Relaxed structures from a DFT study of Zn on Al's site next to a vacancy of Al in AlN (P63mc)

They can include metastable forms and reference structures, such as a clean host or a free molecule. Learned potentials proposed many of the starting structures, and made any amorphous part.

A periodic cell (Al148N150Zn, net moment 2 μB), relaxed in HSE06:
299
Lattice="15.5237 0 0 -7.7618 13.4439 0 0 0 14.9044" pbc="T T T"
Al 0.011 1.799 0.004
Al 3.103 1.794 0.002
Al 6.194 1.801 0.004
Al 9.257 1.825 0.033
Al 12.479 1.818 0.031
Al -1.544 4.489 0.001
Al 1.553 4.481 0.001
Al 4.654 4.482 0.002
Al 7.754 4.491 0.002
Al 10.867 4.484 0.001
Al -3.106 7.171 -0.001
Al -0.003 7.159 0.001
Al 3.104 7.157 0.004
Al 6.215 7.162 0.003
Al 9.315 7.171 -0.001
Al 1.56 9.794 0.031
Al 4.661 9.783 0.034
Al -4.658 9.858 -0.001
Al -1.554 9.857 0.001
Al -6.2 12.546 0.003
Al -3.117 12.549 0.002
Al -0.057 12.581 0.033
Al 6.277 12.582 0.034
N 0.01 1.813 1.899
N 3.106 1.795 1.898
N 6.207 1.794 1.9
N 9.295 1.817 1.908
N 12.429 1.805 1.908
N -1.551 4.487 1.898
N 1.552 4.481 1.897
N 4.656 4.479 1.898
N 7.759 4.483 1.898
N 10.867 4.483 1.9
N -3.105 7.17 1.897
N -0.004 7.166 1.898
N 3.092 7.151 1.899
N 6.221 7.151 1.898
N 9.316 7.169 1.897
N 4.654 9.728 1.87
N 1.546 9.843 1.908
N -4.655 9.858 1.897
N -1.554 9.858 1.9
N 7.763 9.858 1.895
N -6.187 12.547 1.898
N -3.108 12.549 1.898
N -0.03 12.552 1.908
N 6.322 12.616 1.87
N 3.01 12.603 2.067
Al 1.552 0.896 2.482
Al 4.653 0.897 2.486
Al 7.756 0.9 2.503
Al 13.989 0.898 2.499
Al 10.86 0.956 2.498
Al 0.004 3.591 2.488
Al 3.103 3.586 2.485
Al 6.207 3.588 2.486
Al 9.308 3.604 2.494
Al 12.424 3.597 2.493
Al -1.555 6.275 2.487
Al 1.549 6.268 2.488
Al 4.657 6.275 2.482
Al 7.765 6.273 2.488
Al 10.867 6.278 2.485
Al 3.112 8.946 2.499
Al -3.108 8.961 2.485
Al -0.008 8.952 2.493
Al 6.209 8.951 2.487
Al 9.311 8.964 2.482
Al -4.655 11.649 2.488
Al -1.572 11.647 2.494
Al 1.497 11.627 2.498
Zn 4.685 11.635 2.472
Al 7.771 11.658 2.487
N 1.553 0.897 4.382
N 4.656 0.896 4.383
N 7.759 0.898 4.394
N 10.862 0.91 4.394
N 13.974 0.903 4.395
N 0 3.589 4.385
N 3.104 3.585 4.382
N 6.209 3.586 4.383
N 9.312 3.59 4.388
N 12.419 3.589 4.387
N -1.554 6.275 4.384
N 1.549 6.272 4.385
N 4.656 6.273 4.382
N 7.764 6.273 4.385
N 10.867 6.275 4.382
N -3.106 8.962 4.382
N -0.004 8.961 4.387
N 3.1 8.957 4.395
N 6.211 8.959 4.388
N 9.315 8.962 4.381
N 1.538 11.648 4.394
N -4.655 11.65 4.385
N -1.558 11.651 4.388
N 7.766 11.652 4.388
N 4.651 11.655 4.514
Al 0.002 1.795 4.97
Al 3.103 1.793 4.968
Al 6.204 1.796 4.972
Al 9.31 1.799 4.978
Al 12.423 1.794 4.976
Al -1.551 4.483 4.972
Al 1.552 4.481 4.971
Al 4.656 4.483 4.968
Al 7.759 4.485 4.973
Al 10.866 4.485 4.972
Al -3.106 7.171 4.97
Al -0.001 7.168 4.972
Al 3.104 7.167 4.97
Al 6.209 7.171 4.968
Al 9.313 7.172 4.968
Al -4.659 9.858 4.968
Al -1.556 9.857 4.972
Al 1.553 9.854 4.976
Al 4.657 9.862 4.975
Al 7.759 9.861 4.966
Al -6.21 12.548 4.968
Al -3.109 12.549 4.973
Al -0.008 12.548 4.978
Al 3.104 12.548 4.977
Al 6.207 12.546 4.975
N 0.004 1.798 6.867
N 3.105 1.794 6.866
N 6.206 1.795 6.868
N 9.31 1.798 6.874
N 12.417 1.796 6.873
N -1.552 4.483 6.868
N 1.553 4.481 6.868
N 4.656 4.48 6.866
N 7.76 4.482 6.868
N 10.866 4.484 6.868
N -3.105 7.17 6.867
N -0.001 7.169 6.868
N 3.102 7.164 6.867
N 6.21 7.165 6.866
N 9.315 7.17 6.866
N 4.657 9.844 6.883
N -4.657 9.859 6.866
N -1.555 9.858 6.868
N 1.549 9.859 6.874
N 7.764 9.858 6.866
N -6.205 12.55 6.866
N -3.106 12.549 6.868
N -0.007 12.548 6.874
N 3.087 12.558 6.885
N 6.222 12.555 6.883
Al 13.977 0.9 7.449
Al 3.104 8.956 7.449
Al 6.212 8.958 7.448
Al 9.314 8.963 7.45
Al 4.656 11.652 7.423
Al 7.767 11.651 7.448
Al 1.553 0.897 7.45
Al 4.655 0.897 7.453
Al 7.757 0.899 7.451
Al 10.863 0.9 7.456
Al 0.001 3.587 7.452
Al 3.105 3.585 7.452
Al 6.207 3.587 7.453
Al 9.313 3.591 7.453
Al 12.419 3.589 7.451
Al -1.554 6.275 7.453
Al 1.551 6.272 7.452
Al 4.657 6.273 7.45
Al 7.762 6.275 7.451
Al 10.866 6.276 7.453
Al -3.107 8.962 7.453
Al -0.004 8.961 7.451
Al -1.558 11.65 7.453
Al -4.658 11.651 7.451
Al 1.547 11.652 7.456
N 1.554 0.897 9.348
N 7.757 0.899 9.346
N 13.975 0.903 9.344
N 0 3.587 9.35
N 3.105 3.585 9.35
N 9.314 3.59 9.349
N 12.419 3.591 9.347
N 1.55 6.272 9.35
N 4.657 6.272 9.348
N 7.764 6.273 9.348
N -0.005 8.96 9.347
N 3.101 8.956 9.344
N 6.216 8.957 9.345
N 9.317 8.961 9.347
N -1.557 11.649 9.349
N 7.769 11.648 9.345
N -4.656 11.65 9.348
N 4.657 11.652 9.341
N 4.656 0.897 9.351
N 10.865 0.9 9.359
N 6.209 3.586 9.351
N -1.554 6.275 9.351
N 10.867 6.275 9.351
N -3.105 8.962 9.351
N 1.548 11.651 9.359
Al 0.004 1.795 9.932
Al 3.104 1.793 9.935
Al 6.206 1.795 9.935
Al 9.307 1.798 9.924
Al 12.426 1.799 9.921
Al -1.551 4.483 9.934
Al 1.553 4.481 9.935
Al 4.656 4.482 9.935
Al 7.76 4.483 9.934
Al 10.867 4.484 9.935
Al -3.105 7.171 9.936
Al -0.001 7.168 9.934
Al 3.105 7.166 9.932
Al 6.21 7.168 9.931
Al 9.314 7.171 9.935
Al 1.55 9.85 9.921
Al -4.658 9.858 9.935
Al -1.554 9.858 9.935
Al 4.659 9.852 9.909
Al 7.765 9.857 9.929
Al -6.207 12.548 9.931
Al -3.107 12.548 9.934
Al 3.108 12.546 9.916
Al 6.216 12.55 9.909
Al -0.009 12.551 9.924
N 0.004 1.795 11.829
N 3.105 1.794 11.833
N 6.207 1.794 11.835
N 9.306 1.795 11.82
N 12.426 1.796 11.816
N -1.551 4.482 11.832
N 1.553 4.481 11.832
N 4.656 4.48 11.833
N 7.76 4.481 11.832
N 10.867 4.48 11.835
N -3.105 7.17 11.834
N 0 7.169 11.832
N 3.105 7.165 11.829
N 6.21 7.165 11.827
N 9.315 7.17 11.832
N 4.656 9.848 11.805
N -4.656 9.858 11.832
N -1.551 9.859 11.835
N 1.552 9.851 11.815
N 7.764 9.858 11.825
N -3.105 12.549 11.832
N 3.107 12.546 11.845
N -6.205 12.55 11.827
N -0.006 12.554 11.82
N 6.218 12.554 11.805
Al 1.553 0.896 12.418
Al 4.654 0.897 12.418
Al 7.758 0.898 12.413
Al 10.868 0.902 12.361
Al 13.976 0.897 12.404
Al 0.001 3.586 12.417
Al 3.104 3.585 12.419
Al 6.208 3.587 12.418
Al 9.312 3.587 12.415
Al 12.422 3.585 12.415
Al -1.553 6.274 12.417
Al 1.553 6.272 12.417
Al 4.658 6.273 12.418
Al 7.762 6.275 12.416
Al 10.866 6.274 12.42
Al -3.105 8.963 12.42
Al 0.001 8.96 12.415
Al 3.106 8.958 12.404
Al 6.212 8.959 12.406
Al 9.314 8.963 12.418
Al 1.548 11.647 12.361
Al 4.671 11.644 12.357
Al -4.658 11.651 12.416
Al -1.555 11.652 12.415
Al 7.766 11.651 12.406
N 10.865 1.145 14.243
N 1.336 11.529 14.243
N 4.892 11.516 14.23
N 1.555 0.896 14.317
N 4.654 0.896 14.318
N 7.752 0.902 14.318
N 13.98 0.907 14.301
N 0.001 3.589 14.315
N 3.105 3.585 14.317
N 6.208 3.587 14.318
N 9.307 3.597 14.314
N 12.425 3.595 14.316
N -1.554 6.275 14.315
N 1.55 6.271 14.315
N 4.659 6.272 14.317
N 7.766 6.273 14.313
N 10.867 6.273 14.318
N 3.1 8.949 14.301
N 6.225 8.944 14.297
N -3.104 8.962 14.318
N -0.006 8.952 14.316
N 9.317 8.961 14.316
N -4.654 11.649 14.313
N 7.785 11.647 14.297
N -1.566 11.652 14.314
Al 7.762 9.859 14.902

A periodic cell (Al148N150Zn, charge -1, net moment 3 μB), relaxed in HSE06:
299
Lattice="15.5237 0 0 -7.7618 13.4439 0 0 0 14.9044" pbc="T T T"
Al 0 1.793 0.002
Al 3.104 1.793 0.002
Al 6.208 1.79 0.003
Al 9.313 1.789 0.003
Al 12.419 1.791 0.003
Al -1.552 4.48 0.001
Al 1.552 4.481 0.002
Al 4.654 4.48 0
Al 0 7.17 0.003
Al 3.102 7.171 0.003
Al -1.552 9.859 0.004
Al 1.551 9.859 0.004
Al 4.653 9.86 0.004
Al -6.211 12.549 0.001
Al -3.105 12.548 0.003
Al -0.001 12.548 0.004
Al 3.104 12.547 0.003
Al 6.208 12.549 0.003
N 0 1.793 1.9
N 3.104 1.793 1.899
N 6.209 1.789 1.897
N 9.313 1.787 1.897
N 12.419 1.791 1.899
N -1.551 4.48 1.897
N 1.552 4.481 1.899
N 4.653 4.48 1.893
N 7.76 4.479 1.887
N 10.87 4.477 1.89
N -3.1 7.172 1.892
N 0.001 7.171 1.899
N 3.101 7.172 1.897
N 6.206 7.171 1.887
N 9.313 7.17 1.869
N -4.654 9.863 1.893
N -1.55 9.861 1.899
N 1.552 9.86 1.9
N 4.651 9.862 1.897
N 7.759 9.864 1.89
N -3.104 12.549 1.899
N 0 12.547 1.9
N 3.103 12.547 1.9
N 6.207 12.549 1.899
N -6.21 12.55 1.897
Al 1.553 0.897 2.487
Al 4.657 0.898 2.487
Al 7.761 0.898 2.489
Al 10.865 0.897 2.487
Al 13.971 0.896 2.487
Al 0 3.586 2.487
Al 3.106 3.586 2.488
Al 6.209 3.587 2.481
Al 9.312 3.585 2.475
Al 12.418 3.585 2.483
Al -1.553 6.274 2.482
Al 1.553 6.274 2.487
Al 4.658 6.273 2.481
Al 7.763 6.275 2.474
Al 10.862 6.275 2.465
Al -3.105 8.963 2.478
Al 0 8.963 2.487
Al 3.105 8.962 2.489
Al 6.208 8.962 2.475
Al 9.312 8.959 2.465
Al -4.658 11.652 2.482
Al -1.553 11.652 2.487
Al 1.552 11.652 2.488
Al 4.656 11.651 2.487
Al 7.761 11.651 2.483
N 1.552 0.897 4.384
N 4.656 0.897 4.383
N 7.761 0.897 4.385
N 10.868 0.895 4.382
N 13.972 0.897 4.383
N 0.001 3.585 4.384
N 3.103 3.585 4.384
N 6.203 3.583 4.368
N 9.319 3.58 4.362
N 12.423 3.583 4.378
N -1.548 6.272 4.377
N 1.552 6.273 4.383
N 4.651 6.27 4.368
N 7.763 6.275 4.366
N 10.874 6.27 4.357
N -3.102 8.965 4.373
N 0.001 8.963 4.384
N 3.104 8.963 4.385
N 6.207 8.97 4.362
N 9.314 8.972 4.357
N -4.657 11.657 4.377
N -1.552 11.652 4.384
N 1.552 11.652 4.384
N 4.656 11.653 4.382
N 7.762 11.657 4.378
Al 0 1.793 4.97
Al 3.106 1.794 4.971
Al 6.209 1.799 4.973
Al 9.314 1.798 4.972
Al 12.418 1.793 4.969
Al -1.554 4.482 4.969
Al 1.554 4.482 4.971
Al 4.662 4.485 4.971
Al 7.763 4.48 4.975
Al 10.862 4.481 4.953
Al -3.105 7.169 4.956
Al 0.001 7.169 4.969
Al 3.11 7.167 4.973
Al 6.208 7.173 4.975
Al 9.318 7.173 4.957
Al -4.659 9.86 4.956
Al -1.553 9.859 4.969
Al 1.554 9.858 4.972
Al 4.662 9.857 4.972
Al 7.759 9.856 4.953
Al -6.21 12.547 4.969
Al -3.106 12.55 4.969
Al 3.105 12.548 4.971
Al 6.209 12.547 4.969
Al 0 12.55 4.972
N 7.766 4.369 6.826
N 10.868 4.474 6.848
N -3.08 7.174 6.849
N 6.114 7.23 6.826
N 9.42 7.232 6.812
N -4.642 9.879 6.849
N 7.756 9.865 6.848
N 0 1.793 6.868
N 3.101 1.793 6.869
N 6.199 1.777 6.868
N 9.326 1.775 6.868
N 12.422 1.791 6.867
N -1.552 4.481 6.869
N 1.55 4.479 6.869
N 4.656 4.481 6.869
N 0.001 7.17 6.866
N 3.086 7.169 6.868
N -1.549 9.861 6.866
N 1.551 9.86 6.868
N 4.647 9.878 6.868
N -6.21 12.549 6.869
N -3.105 12.549 6.866
N 0 12.546 6.868
N 3.104 12.548 6.868
N 6.209 12.551 6.867
Al 7.761 0.9 7.448
Al 6.222 3.585 7.449
Al 9.307 3.581 7.443
Al 12.412 3.588 7.45
Al 4.663 6.286 7.449
Al 10.866 6.283 7.405
Al -3.108 8.961 7.44
Al 3.107 8.961 7.448
Al 6.202 8.959 7.443
Al 9.322 8.958 7.405
Al 7.76 11.645 7.45
Al 1.552 0.896 7.454
Al 4.655 0.895 7.453
Al 10.869 0.893 7.453
Al 13.972 0.897 7.452
Al -0.001 3.585 7.454
Al 3.11 3.588 7.454
Al -1.551 6.276 7.451
Al 1.55 6.273 7.453
Zn 7.797 6.295 7.47
Al 0 8.962 7.45
Al -4.655 11.653 7.451
Al -1.553 11.653 7.45
Al 1.553 11.652 7.452
Al 4.656 11.656 7.453
N 11.065 6.16 9.281
N -3.095 8.969 9.347
N 9.315 9.192 9.281
N 1.551 0.896 9.353
N 4.653 0.894 9.352
N 7.76 0.891 9.352
N 10.87 0.89 9.354
N 13.973 0.898 9.351
N -0.001 3.585 9.353
N 3.105 3.585 9.354
N 6.203 3.567 9.356
N 9.318 3.564 9.354
N 12.422 3.573 9.351
N 7.581 6.17 9.424
N -1.54 6.276 9.353
N 1.548 6.272 9.353
N 4.638 6.278 9.356
N 0.002 8.963 9.351
N 3.099 8.965 9.352
N 6.193 8.977 9.354
N -4.649 11.662 9.353
N -1.551 11.653 9.351
N 1.551 11.651 9.352
N 4.653 11.658 9.354
N 7.753 11.661 9.351
Al 0 1.793 9.937
Al 3.104 1.794 9.936
Al 6.205 1.786 9.937
Al 9.315 1.78 9.937
Al 12.42 1.786 9.938
Al -1.556 4.483 9.936
Al 1.553 4.481 9.936
Al 4.665 4.487 9.935
Al 0.006 7.172 9.939
Al 3.096 7.171 9.937
Al -1.545 9.864 9.936
Al 1.552 9.86 9.936
Al 4.646 9.866 9.937
Al -6.211 12.544 9.936
Al 0 12.547 9.936
Al 3.102 12.547 9.939
Al -3.101 12.553 9.939
Al 6.204 12.553 9.938
Al 7.77 4.431 9.974
Al 10.853 4.439 9.962
Al -3.073 7.198 9.962
Al 6.169 7.203 9.974
Al -4.618 9.873 9.962
Al 7.718 9.869 9.962
N -0.001 1.792 11.836
N 3.103 1.792 11.836
N 6.206 1.784 11.837
N 9.315 1.784 11.838
N 12.419 1.789 11.837
N -1.553 4.481 11.835
N 1.55 4.481 11.836
N 4.655 4.481 11.838
N 10.867 4.468 11.845
N -3.095 7.175 11.843
N 0 7.171 11.837
N 3.095 7.172 11.837
N -4.648 9.866 11.843
N -1.552 9.859 11.836
N 1.549 9.86 11.835
N 4.65 9.864 11.838
N 7.75 9.867 11.845
N -6.211 12.548 11.835
N -3.104 12.547 11.837
N -0.001 12.545 11.835
N 3.102 12.547 11.837
N 6.206 12.551 11.837
N 7.761 4.45 11.862
N 6.182 7.186 11.862
N 9.313 7.17 11.958
Al 1.552 0.897 12.421
Al 4.655 0.895 12.423
Al 7.76 0.894 12.422
Al 10.866 0.894 12.423
Al 13.971 0.897 12.423
Al -0.001 3.585 12.421
Al 3.104 3.585 12.419
Al 6.204 3.578 12.428
Al 9.315 3.577 12.436
Al 12.421 3.582 12.424
Al -1.551 6.272 12.425
Al 1.55 6.273 12.423
Al 4.648 6.274 12.428
Al 7.762 6.274 12.376
Al 10.854 6.278 12.398
Al -3.105 8.963 12.432
Al -0.001 8.963 12.423
Al 3.102 8.963 12.422
Al 6.202 8.968 12.436
Al 9.311 8.951 12.398
Al -4.658 11.654 12.425
Al -1.553 11.651 12.423
Al 1.551 11.651 12.423
Al 4.655 11.653 12.423
Al 7.76 11.655 12.424
N 1.551 0.898 14.319
N 4.655 0.895 14.32
N 7.76 0.894 14.319
N 10.867 0.894 14.32
N 13.971 0.897 14.32
N 0 3.584 14.319
N 3.101 3.583 14.317
N 6.201 3.578 14.323
N 9.317 3.578 14.328
N 12.424 3.58 14.32
N -1.548 6.272 14.32
N 1.55 6.273 14.32
N 4.646 6.271 14.323
N 7.746 6.265 14.307
N 10.881 6.265 14.317
N -3.102 8.964 14.324
N 0 8.963 14.32
N 3.101 8.964 14.319
N 6.204 8.969 14.328
N 9.313 8.98 14.317
N -4.657 11.657 14.32
N -1.553 11.652 14.32
N 1.551 11.651 14.321
N 4.655 11.654 14.32
N 7.759 11.659 14.319
Al 7.758 4.483 14.895
Al 10.869 4.481 14.901
Al -3.106 7.167 14.901
Al 6.209 7.166 14.895
Al 9.309 7.168 14.856
Al -4.661 9.86 14.901
Al 7.762 9.862 14.901

A periodic cell (Al148N150Zn, charge -2, net moment 2 μB), relaxed in HSE06:
299
Lattice="15.5237 0 0 -7.7618 13.4439 0 0 0 14.9044" pbc="T T T"
Al 9.311 1.805 0.002
Al 12.412 1.802 0
Al -1.551 4.484 0.004
Al 4.655 4.48 0.005
Al 7.757 4.488 0.005
Al -3.105 7.171 0
Al 6.212 7.164 0.005
Al 9.314 7.171 0.002
Al -4.657 9.859 0
Al 4.666 9.851 0.002
Al -6.207 12.548 0.004
Al 6.214 12.538 0
N -0.001 1.793 1.9
N 3.101 1.794 1.9
N 6.202 1.799 1.901
N 9.311 1.802 1.907
N 12.422 1.799 1.904
N -1.551 4.481 1.904
N 1.551 4.478 1.9
N 4.654 4.48 1.905
N 7.758 4.486 1.905
N 10.866 4.484 1.901
N -3.106 7.169 1.901
N -0.003 7.161 1.898
N 3.106 7.161 1.901
N 6.211 7.166 1.905
N 9.314 7.171 1.903
N 1.551 9.841 1.891
N -4.659 9.859 1.901
N -1.557 9.857 1.897
N 4.663 9.852 1.907
N 7.764 9.858 1.901
N -6.209 12.55 1.904
N 6.216 12.548 1.904
N -3.115 12.551 1.898
N -0.017 12.556 1.891
N 3.108 12.55 2.036
Al 1.55 0.897 2.485
Al 4.655 0.897 2.481
Al 7.762 0.896 2.474
Al 10.864 0.893 2.488
Al 13.966 0.894 2.482
Al -0.001 3.584 2.485
Al 3.102 3.584 2.486
Al 6.208 3.585 2.486
Al 9.313 3.586 2.484
Al 12.418 3.584 2.484
Al -1.552 6.274 2.485
Al 1.551 6.273 2.481
Al 4.656 6.273 2.486
Al 7.762 6.274 2.489
Al 10.867 6.274 2.485
Al -3.103 8.964 2.481
Al 0 8.961 2.471
Al 3.104 8.964 2.474
Al 6.209 8.962 2.484
Al 9.314 8.964 2.485
Al -4.658 11.652 2.485
Al -1.554 11.653 2.471
Al 1.55 11.65 2.459
Al 4.652 11.652 2.488
Al 7.76 11.652 2.484
N 1.553 0.897 4.384
N 4.654 0.897 4.381
N 7.758 0.899 4.376
N 10.866 0.915 4.397
N 13.973 0.898 4.383
N 0.001 3.586 4.384
N 3.103 3.585 4.385
N 6.208 3.587 4.384
N 9.312 3.593 4.383
N 12.42 3.591 4.384
N -1.554 6.274 4.383
N 1.551 6.271 4.381
N 4.657 6.272 4.384
N 7.763 6.275 4.386
N 10.867 6.276 4.384
N -3.107 8.962 4.38
N -0.005 8.957 4.373
N 3.105 8.959 4.376
N 6.215 8.958 4.383
N 9.316 8.962 4.384
N 1.534 11.642 4.377
N 4.673 11.642 4.397
N -4.658 11.651 4.383
N -1.56 11.651 4.373
N 7.767 11.65 4.384
Al 3.097 12.544 4.93
Al -0.001 1.793 4.97
Al 3.106 1.792 4.972
Al 6.21 1.791 4.967
Al 9.31 1.796 4.964
Al 12.419 1.796 4.967
Al -1.552 4.484 4.97
Al 1.552 4.483 4.972
Al 4.656 4.481 4.972
Al 7.761 4.482 4.97
Al 10.866 4.482 4.968
Al -3.104 7.172 4.969
Al 0 7.173 4.967
Al 3.103 7.172 4.967
Al 6.209 7.17 4.97
Al 9.315 7.171 4.971
Al -4.655 9.859 4.969
Al -1.551 9.861 4.962
Al 1.548 9.859 4.959
Al 4.657 9.854 4.964
Al 7.762 9.859 4.968
Al -6.208 12.548 4.97
Al -3.103 12.547 4.967
Al -0.003 12.545 4.959
Al 6.212 12.547 4.967
N 3.101 12.546 6.844
N 0.003 1.795 6.867
N 3.106 1.793 6.869
N 6.206 1.794 6.861
N 9.308 1.799 6.856
N 12.424 1.798 6.863
N -1.551 4.484 6.867
N 1.553 4.483 6.869
N 4.656 4.481 6.868
N 7.76 4.483 6.866
N 10.866 4.484 6.865
N -3.104 7.172 6.866
N 0.001 7.17 6.862
N 3.104 7.168 6.861
N 6.21 7.168 6.866
N 9.315 7.171 6.868
N -4.656 9.859 6.866
N -1.553 9.859 6.855
N 1.551 9.856 6.852
N 4.659 9.851 6.857
N 7.764 9.858 6.865
N -6.207 12.549 6.867
N -3.105 12.549 6.862
N -0.004 12.549 6.852
N 6.216 12.551 6.863
Al 10.862 0.895 7.43
Al 4.654 11.649 7.43
Al 1.554 0.897 7.457
Al 4.662 0.894 7.46
Al 7.761 0.891 7.454
Al 13.971 0.897 7.451
Al 0 3.587 7.457
Al 3.105 3.586 7.458
Al 6.209 3.582 7.456
Al 9.313 3.584 7.452
Al 12.419 3.587 7.453
Al -1.549 6.279 7.457
Al 1.552 6.28 7.46
Al 4.654 6.276 7.456
Al 7.761 6.274 7.455
Al 10.869 6.275 7.456
Al -3.099 8.967 7.456
Al 0.003 8.969 7.459
Al 3.099 8.966 7.454
Al 6.208 8.963 7.452
Al 9.316 8.965 7.456
Al 1.546 11.648 7.452
Al -4.652 11.653 7.457
Al -1.546 11.652 7.459
Al 7.763 11.651 7.453
N 7.765 0.902 9.333
N 10.864 0.905 9.32
N 13.972 0.897 9.345
N 6.209 3.586 9.349
N 9.315 3.592 9.346
N 12.419 3.59 9.346
N 4.657 6.274 9.349
N 7.763 6.275 9.35
N -0.005 8.966 9.339
N 3.111 8.963 9.333
N 6.216 8.96 9.346
N -1.553 11.647 9.339
N 4.663 11.646 9.32
N 7.765 11.65 9.346
N 1.549 11.65 9.34
N 1.553 0.897 9.352
N 4.659 0.896 9.354
N 0 3.586 9.352
N 3.104 3.585 9.354
N -1.551 6.276 9.35
N 1.552 6.277 9.354
N 10.868 6.276 9.352
N -3.106 8.963 9.351
N 9.316 8.963 9.352
N -4.655 11.652 9.35
Al -0.003 1.792 9.941
Al 3.109 1.791 9.944
Al 9.308 1.789 9.929
Al 12.412 1.79 9.929
Al -1.553 4.485 9.94
Al 1.552 4.487 9.944
Al 4.659 4.483 9.941
Al 7.761 4.48 9.938
Al 10.866 4.481 9.94
Al -3.101 7.174 9.941
Al 6.207 7.171 9.938
Al 9.315 7.171 9.939
Al -4.653 9.861 9.941
Al -1.542 9.865 9.946
Al 4.65 9.856 9.929
Al 7.761 9.859 9.94
Al -6.207 12.546 9.94
Al 3.091 12.54 9.888
Al 6.204 12.544 9.929
Al 6.221 1.785 9.952
Al 0.003 7.187 9.953
Al 3.103 7.185 9.952
Al 1.555 9.87 10.01
Al -3.089 12.543 9.953
Al 0.01 12.545 10.01
N 3.339 12.684 11.746
N -0.002 1.792 11.837
N 3.101 1.793 11.839
N 6.193 1.832 11.841
N 9.301 1.817 11.818
N 12.427 1.809 11.819
N -1.555 4.478 11.834
N 1.551 4.479 11.839
N 4.657 4.482 11.837
N 7.759 4.492 11.834
N 10.865 4.486 11.838
N -0.021 7.145 11.841
N 3.13 7.137 11.841
N -3.111 7.169 11.838
N 6.217 7.164 11.834
N 9.314 7.171 11.837
N 1.568 9.694 11.813
N 4.671 9.837 11.818
N -4.662 9.855 11.838
N -1.561 9.855 11.838
N 7.764 9.856 11.838
N -6.214 12.547 11.834
N -3.137 12.543 11.841
N 6.227 12.547 11.819
N -0.136 12.645 11.812
Al 1.551 0.895 12.421
Al 4.668 0.891 12.415
Al 7.754 0.883 12.414
Al 13.961 0.891 12.418
Al 10.846 0.957 12.449
Al -0.002 3.586 12.421
Al 3.105 3.586 12.42
Al 6.206 3.595 12.426
Al 9.306 3.589 12.425
Al 12.419 3.589 12.426
Al -1.557 6.271 12.424
Al 1.552 6.287 12.415
Al 4.663 6.267 12.425
Al 7.764 6.276 12.424
Al 10.866 6.276 12.425
Al -3.097 8.968 12.422
Al 0.028 8.982 12.412
Al 3.088 8.963 12.414
Al 6.209 8.954 12.425
Al 9.315 8.962 12.425
Al -4.662 11.65 12.424
Al 4.698 11.604 12.449
Al -1.522 11.667 12.412
Al 7.765 11.65 12.426
N 1.551 0.897 14.321
N 4.651 0.901 14.321
N 7.75 0.928 14.327
N 13.971 0.896 14.319
N 10.862 1.033 14.289
N 0 3.584 14.322
N 3.104 3.585 14.322
N 6.205 3.598 14.327
N 9.301 3.611 14.323
N 12.429 3.605 14.323
N -1.56 6.267 14.324
N 1.553 6.268 14.321
N 4.665 6.264 14.327
N 7.764 6.276 14.323
N 10.865 6.277 14.323
N -0.022 8.932 14.323
N 3.126 8.938 14.327
N 6.225 8.94 14.323
N -3.111 8.96 14.323
N 9.315 8.96 14.323
N -4.667 11.649 14.324
N -1.59 11.649 14.323
N 4.772 11.58 14.289
N 7.783 11.651 14.323
N 1.469 11.604 14.527
Al -0.006 1.79 14.903
Al 3.103 1.793 14.902
Al 6.205 1.802 14.901
Al 1.552 4.481 14.902
Al 10.865 4.481 14.903
Al -0.006 7.161 14.898
Al 3.11 7.162 14.901
Al 1.549 9.806 14.866
Al -1.548 9.862 14.895
Al 7.76 9.859 14.903
Al -3.116 12.548 14.898
Al -0.048 12.573 14.866
Zn 3.132 12.564 14.887
